Computed values

* MgCd3S3Se (Fmm2): MACE-MPA-0 (machine-learned potential) formation energy -0.7 eV/atom
* Pt5CuP (P4/mmm): LDA formation energy -0.2 eV/atom
* ClCsF2 (P6_3/mmc): BLYP formation energy -1.9 eV/atom
* ordered Zn0.5Cd0.5H2F4 (F222): r2SCAN formation energy -2.0 eV/atom
* AgAuGa2Se4 (Ama2): PBEsol formation energy -0.3 eV/atom
* Ba4Ni (Fdd2): PET-OMat-S (machine-learned potential) formation energy 0.0 eV/atom
* ordered Cs0.5Rb1.5Cd2OSe2 (P1): r2SCAN formation energy -1.2 eV/atom
* Al2C6Cl10N2Se4 (P-1): vdW-DF3-opt2 (remark: doubtful: it includes the strain energy of another functional's geometry) formation energy -0.5 eV/atom
* NiMo5 (Cmmm): HSE06 formation energy 0.3 eV/atom
* Hf2Si (dihafnium silicide) (I4/mcm): BEEF-vdW formation energy -0.7 eV/atom; vs expt.: formation enthalpy -190 kJ/mol, or -0.65 eV/atom (298 K)
* AuCo2Sn2 (Pmma): MACE-MPA-0 (machine-learned potential) formation energy -0.1 eV/atom
* BaLaFeSnO6 (Pc): PBEsol (remark: not the ground state) formation energy -2.3 eV/atom
* CuNiRh4Ru6 (P3m1): PET-OMat-S (machine-learned potential) formation energy 0.0 eV/atom
* Mn3S2Se (P6_3mc): LDA (remark: doubtful: it includes the strain energy of another functional's geometry) formation energy 0.0 eV/atom
* CuIn4AlO8 (F-43m): MACE-MPA-0 (machine-learned potential) formation energy -1.7 eV/atom
* GeORb (I4/mmm): LDA (remark: doubtful: it includes the strain energy of another functional's geometry) formation energy -1.0 eV/atom
* Al4As4Bi3In3 (R3m): PET-OMat-S (machine-learned potential) formation energy -0.1 eV/atom
* Bi4In7PSb2 (R3m): LDA (remark: doubtful: it includes the strain energy of another functional's geometry) formation energy 0.0 eV/atom
* Pt2AuTe6 (P-31m): LDA formation energy -0.3 eV/atom
* Ca2OS (Pmmn): r2SCAN formation energy -2.8 eV/atom
* MoReS6Ti (Cm): r2SCAN+rVV10 formation energy -1.1 eV/atom
* Ge4LaRh6 (P-6m2): TPSS (remark: doubtful: it includes the strain energy of another functional's geometry) formation energy -0.8 eV/atom
* Ho2CN2O2 (P-3m1): r2SCAN formation energy -2.4 eV/atom
* CHf6O2 (P-31m): mBEEF formation energy -1.4 eV/atom